Computed values

| compound | case | method | remark | result |
|---|---|---|---|---|
| bare (110) face of tungsten | reaction Hf(NMe2)4 → C8H23HfN4* + H* (by C-H scission; Hf(NMe2)4 = tetrakis(dimethylamido)hafnium) at a full inhibitor layer of diethyl disulfide (bound by Et2S2 → 2 C2H5S*; 2.7 per nm²), lateral cell area: 1.48 nm² | r²SCAN+rVV10 | the inhibitors move aside, over an unknown barrier | reacting C-H distance at the transition state 1.82 Å; reacting H-W distance at the transition state 1.89 Å; reacting C-W distance at the transition state 3.09 Å |
| bare Ru(0001) | reaction Ru(EtCp)2 → C14H17Ru* + H* (by C-H scission; Ru(EtCp)2 = bis(ethylcyclopentadienyl)ruthenium) at a full inhibitor layer of (tert-butyl)(dimethylamino)dimethylsilane (bound by SiMe2(tBu)(NMe2) → SiC8H20N* + ½ H2; 1.9 per nm²), 1.57 nm² cell | r²SCAN+rVV10 | an unconfirmed saddle; the inhibitors move aside, over an unknown barrier | reacting C-H distance at the transition state 1.50 Å; reacting H-Ru distance at the transition state 2.17 Å; reacting C-Ru distance at the transition state 2.40 Å |